Simulation summary

GdCo2Ni3 (Cmmm) was studied in r2SCAN (remark: not the ground state; doubtful: it includes the strain energy of another functional's geometry), where its heat of formation equals -0.17 eV atom⁻¹.
A neutral O vacancy (site 1 of 4) in HfSn2GeO8 (Cmm2) (24-atom cell, from the pure elements) was studied in MACE-MPA-0 (machine-learned potential), where its formation enthalpy equals 4.04 eV.
silver(II) oxide(101) surface (P42/mmc) (8.3 Å film) was studied in PBEsol, where its WF equals 5.53 eV.
A sheet of InGaS2 (P-3m1) (2 layers) was studied in r²SCAN+rVV10, where its ionization potential (IP) equals 6.53 eV.
A neutral Si-on-Ge antisite in Ge3Si3N8 (P-6) (28-atom cell, from the pure elements) was studied in LDA (remark: doubtful: it includes the strain energy of another functional's geometry), where its formation enthalpy equals -2.11 eV.
Within r²SCAN+D3(BJ), a sheet of In2Ga2SSe3 (Cm) (1 layer) is found to have a cleavage energy Ecl of 0.26 J/m2.
Within r2SCAN, YLuSiGeO7 (P1) is found to have an electron band mass of 0.46 m_0.
Within PBEsol, indium incorporated on the titanium sublattice in Mg2TiGeO6 (R3) (1 in 4) is found to have a lattice parameter a of 5.058 angstrom, a cell length c of 13.78 angstrom, a mean dopant-site bond length (CN = 6) of 2.136 angstrom and a change in average atomic volume of 1.797 %.